Computed values

[r²SCAN] Mn_Sc substitution at the Σ5 (310)[001] STGB in Cu3Au-type Al3Sc, 0.95 at/nm² of solute (remark: not checked against measurements): minimum E_seg with respect to an equivalent bulk Al3Sc site (negative if bound) = -0.40 eV